First-principles data

formula  symmetry  system  method  result
tetragonal Au2Sn  I4/mmm, No. 139  -  r²SCAN  V/N 20 Å³/atom
hexagonal YPdSn  P-62m, No. 189  using the LaPdSn cell parameters  HSE06  theoretical Eg 0.0 eV
ZrAgIn  F-43m  -  GAM  softest optical mode frequency at q = 0 (negative if unstable) 142.3 cm-1
CdI2-type vanadium diiodide  -  ε = +3% along [1-100], all other strain components zero  LDA  magnetization M 1.0 μB per atom